Calculated properties

crystal  space group  method  density [g/cm³]  energy above competing phases [meV/atom]  measured
gamma-palladium(II) chloride  P2_1/c  optB86b-vdW  4.47  -91  PdCl2 (phase not stated): density = 4.08 g/cm³ (291 K)